zircon (ZrSiO₄), Mnᵢ, in the growth that favours it most, with chemical potentials relative to the elements of -0.03 eV for Mn by r2SCAN with HSE06 band edges (remark: a lower state may be missing; not checked against measurements) → formation energy with Fermi level at valence band top (charge +2) -4.42 eV, formation energy with Fermi level at valence band top (charge +1) -0.46 eV, formation energy with Fermi level at valence band top (charge 0) 4.68 eV, formation energy with Fermi level at valence band top (charge -1) 10.69 eV, formation energy with Fermi level at valence band top (charge -2) 16.64 eV, formation energy with Fermi level at valence band top (charge -3) 22.44 eV
ordered Sc₀.₁₂₅Al₀.₈₇₅N (Cm), Li_Sc, an ordered alloy, in the growth that favours it most, with chemical potentials relative to the elements of -0.56 eV for Li and -3.33 eV for Sc by r2SCAN with HSE06 band edges + a polaron self-interaction correction (remark: the host itself is unstable; the chemical potentials are unsure; not checked against measurements) → formation energy with Fermi level at valence band top (charge -1) 4.51 eV
zinc selenide, Mnᵢ, in the growth that favours it most, with chemical potentials relative to the elements of -0.38 eV for Mn by r2SCAN with HSE06 band edges (remark: a lower state may be missing; not checked against measurements) → formation energy with Fermi level at valence band top (charge +2) -1.02 eV, formation energy with Fermi level at valence band top (charge +1) 0.78 eV, formation energy with Fermi level in mid gap 1.40 eV
ferroelectric lithium tantalate (R3c), Pdᵢ, with the pure elements as reservoirs by HSE06 (remark: a lower state may be missing; the guest may have taken a host atom's site; a hybrid suits this metal reservoir poorly; not checked against measurements) → formation energy with Fermi level at valence band top (charge 0) 3.93 eV
ordered ZnSe₀.₂₅S₀.₇₅ (P-43m), Ga_Zn, an ordered alloy, in the growth that favours it most, with chemical potentials relative to the elements of -0.45 eV for Ga and -0.77 eV for Zn by r2SCAN with HSE06 band edges (remark: not checked against measurements) → formation energy with Fermi level at valence band top (charge +1) -1.41 eV, formation energy with Fermi level at valence band top (charge -1) 4.18 eV, formation energy with Fermi level in mid gap 0.11 eV
ordered AlSb₀.₅As₀.₅ (P-4m2), B_As, an ordered alloy, in the growth that favours it most, with chemical potentials relative to the elements of -0.1 eV for B and -1.22 eV for As by r2SCAN+rVV10 with HSE06 band edges (remark: not checked against measurements) → formation energy with Fermi level at valence band top (charge 0) 2.96 eV, formation energy with Fermi level at valence band top (charge -1) 2.98 eV, formation energy with Fermi level at valence band top (charge -2) 3.51 eV, formation energy with Fermi level in mid gap 2.17 eV
ferroelectric lithium niobate, Er_Li, in the growth that favours it most, with chemical potentials relative to the elements of -4.85 eV for Er and -1.75 eV for Li by r2SCAN with HSE06 band edges + a polaron self-interaction correction (remark: the guest's 4f shell is frozen; not checked against measurements) → formation energy with Fermi level at valence band top (charge +1) -2.23 eV
ordered In₀.₂₅Al₀.₇₅P (P-43m), Znᵢ, an ordered alloy, in the growth that favours it most, with chemical potentials relative to the elements of 0 eV for Zn by r2SCAN with HSE06 band edges (remark: a lower state may be missing; not checked against measurements) → formation energy with Fermi level at valence band top (charge +2) -0.59 eV, formation energy with Fermi level at valence band top (charge +1) 1.17 eV, formation energy with Fermi level at valence band top (charge 0) 3.00 eV, formation energy with Fermi level in mid gap 1.81 eV